1. NiBiTe in Pmn21, (100) surface, 11.9 Å film: DFT-HSE06 work function 4.66 eV
2. Mg2HgZn2Te5 in Imm2, neutral Hg interstitial, 30-atom cell, from the pure elements: DFT (LDA) (remark: doubtful: it includes the strain energy of another functional's geometry) formation energy 0.83 eV
3. monoclinic titanium copper oxide (TiCu₃O₄) in Cm, #8: DFT-r2SCAN density of states within about 0.2 eV of the Fermi level 0.507 states/eV per atom
4. rhombohedral scandium(III) telluride (Sc₂Te₃) in R-3c, #167, (0001) surface plane, 9.9 Å thick: GW (G0W0@r2SCAN) calculated band gap 2.11 eV